Computed values

formula	symmetry	system	functional	remark	result	lab value
ZrS	P4/nmm	(100) surface, 8.9 Å film	HSE03	doubtful: it includes the strain energy of another functional's geometry	surface energy 1.27 J/m2	-
HfZrCN	P3m1	-	HSE06 hybrid DFT	doubtful: it includes the strain energy of another functional's geometry	ΔHf -1.30 eV/atom	-
ZrV₂Te₆	-	bismuth at the tellurium position (next to 2 V and 1 Zr) in a sheet, substitution level 1/18	r2SCAN meta-GGA	doubtful	WF 5.09 eV	-
VTeSe₄	P1̄	-	rVV10	-	ΔHf -0.26 eV/atom	-
InSn	P6̄m2	(112̄0) surface, 4.9 Å thick layer	r2SCAN meta-GGA	-	calculated E_gap 0.00 eV	bulk InSn (phase not stated): band gap 0 eV (a metal, no gap)
Ga₃AlNAs₃	Pmm2	neutral oxygen interstitial defect, cell size N_atoms = 32	r2SCAN+D3(BJ)	-	calculated largest gap near EF 0.654 eV; calculated energy separation between the highest filled and lowest empty states 0.654 eV	-
Hf₈FeCoZn₂	I4/mmm	-	GAM	-	calculated E_gap 0.00 eV	-
La₄GeAs₂	I4̄2d	aluminum at the arsenic position, substitution level 1/8	r2SCAN meta-GGA	-	unit cell dimension a 9.317 Å; lattice constant c 9.310 Å; mean dopant–neighbour distance over the 8 closest atoms 3.276 Å; change in cell volume per atom 1.107 %	-
zinc-blende ZnTe	-	vanadium at the zinc position, substitution level 1/16	r2SCAN meta-GGA	-	net spin magnetic moment per cell 3 μB; highest spin moment of any atom 2.669 μB	-
AgBC4N4	P-43m	Se substituting for N, 1 in 16	r2SCAN+D3(BJ)	-	net spin magnetic moment per cell 1 μB; highest spin moment of any atom 0.408 μB	-
Cr₂MoVN₄	P6̄m2	-	r2SCAN meta-GGA	-	density of states within about 0.4 eV of the Fermi energy 0.478 states/eV per atom	-
TiMoCu	P4/nmm	hafnium at the titanium position, substitution level 1/8	r2SCAN meta-GGA	-	substitutional energy 0.14 eV	-
BaSrCl4	R-3m	(11-20) surface, 10.0 Å film	PBEsol+D3(BJ)	doubtful: it includes the strain energy of another functional's geometry	surface energy 0.46 J/m2	-
wolframite-type ScNbO₄	P2/c	erbium at the niobium position, substitution level 1/4	DD-RSH-CAM	-	net spin magnetic moment per cell 5 μB; highest spin moment of any atom 3.915 μB	-
In₂AlN₂P	Imm2	(010) surface, 10.0 Å thick layer	DFT (PBEsol)	-	WF 3.88 eV	-
TiIrSi	P31m	tungsten at the titanium position, substitution level 1/9	DFT (PBEsol)	-	density of states within about 0.4 eV of the Fermi energy 0.630 states/eV per atom	-
MgZnHg₄Se₆	Cm	-	WC	doubtful: it includes the strain energy of another functional's geometry	ΔH_mix relative to MgHg₂Se₃ (Imm2) and ZnHg₂Se₃ (Imm2) 0.979 meV atom⁻¹	-
MnVB6	Cm	-	DFT-LDA	-	net magnetization 0.09 μB per atom	-
Y₂Au₂Pb	P4₂/mnm	(100) surface, 7.9 Å thick layer	HSE06 hybrid DFT	-	WF 3.56 eV	-
La₆IrTe₂	P6̄2m	-	HSE06 hybrid DFT	-	C33 92.65 GPa; C44 33.09 GPa; ν_VRH 0.276; polycrystalline longitudinal elastic wave velocity vl 3.388 km/s; polycrystalline shear wave velocity 1.885 km/s; Debye temperature derived from elastic moduli 199.5 K	-
W₂Pt₃Pd	Pmm2	(110) surface, 4.5 Å thick layer	vdW-DF2	-	WF 5.09 eV	-
Rb2NaHoF6	I4/m	-	HISS	-	calculated largest gap near EF 8.651 eV; calculated energy separation between the highest filled and lowest empty states 8.651 eV; highest spin moment of any atom 3.932 μB	-
Pt7In	Fm-3m	Ag substituting for In, 1 in 4	HSE06 hybrid DFT	-	density of states within about 0.4 eV of the Fermi energy 0.804 states/eV per atom	-
AuSn	Pnma	(100) surface, 8.7 Å thick layer	DFT (PBEsol)	-	density of states within about 0.2 eV of the Fermi energy 0.440 states/eV per atom	-